{"compound": "ZrSn2SiO8", "space_group": "Cmm2", "method": "PBEsol", "volume [Å3/atom]": 11}